First-principles data

At the HSE level, teepleite (Na2[B(OH)4]Cl) shows a computed smallest direct gap of 6.70 eV and a computed Eg^SOC of 6.70 eV.
At the r²SCAN+rVV10 level, Ra2H2Te (space group I4/mmm) shows a computed smallest direct gap of 2.19 eV and a computed Eg^SOC of 1.90 eV.
At the HSE level, intermetallic K2CaCdBi2 (space group Ibam) shows a computed smallest direct gap of 0.97 eV, a computed Eg^SOC of 0.53 eV and a computed min. direct gap (incl. SOC) of 0.53 eV.
According to HSE, Ba2OBrF (space group P3m1) has a computed smallest direct gap of 4.82 eV and a computed Eg^SOC of 4.56 eV.
According to HSE, K2CrO4 (space group Pnma) has a computed smallest direct gap of 4.52 eV and a computed Eg^SOC of 4.52 eV.
At the HSE level, calcium gallium phosphide (Ca3Ga2P4) (space group C2/c) shows a computed smallest direct gap of 1.79 eV and a computed Eg^SOC of 1.67 eV.
According to HSE, CuCo2Cl6 (space group C2/c) has a computed smallest direct gap of 2.41 eV.
At the HSE level, lithium calcium bromide (Li6CaBr8) (space group Fm-3m) shows a computed smallest direct gap of 5.99 eV, a computed Eg^SOC of 5.80 eV and a computed min. direct gap (incl. SOC) of 5.80 eV.
At the HSE level, K2Hg3Si2S8 (space group C2) shows a computed smallest direct gap of 3.08 eV, a computed Eg^SOC of 2.43 eV and a computed min. direct gap (incl. SOC) of 3.07 eV.
At the HSE level, TlAgFe2Cl8 (space group R-3) shows a computed smallest direct gap of 2.87 eV and a computed Eg^SOC of 2.83 eV.
According to HSE, Tutton's salt Cs2Mn(SO4)2·6H2O has a computed smallest direct gap of 5.44 eV.
According to HSE, rubidium lithium protactinium sulfide (Rb3LiPa3S8) (space group R-3m) has a computed smallest direct gap of 1.78 eV.